Calculated properties

Formula & Symmetry & System & Theory & Remark & Relaxation energy (charge 0, from the geometry of charge +1) [eV] & Huang Rhys factor (charge 0, from the geometry of charge +1) \\
\hline
monoclinic hafnium oxide & P21/c, monoclinic & defect pair of Zr incorporated on the Hf sublattice and a H interstitial, spin magnetic moments of 0 and 1 μB in charge states +1 and 0, respectively & r²SCAN & one charge is never the lowest (negative U); from an extrapolated curve; such values missed their lab check & 0.64 & 14 \\